DFT results

compound	method	shortest bond from adsorbate C to surface Ir [Å]	longest C-C bond length within the adsorbate [Å]
C6H6 adsorbate on Ir(211)	rev-vdW-DF2	2.15	1.47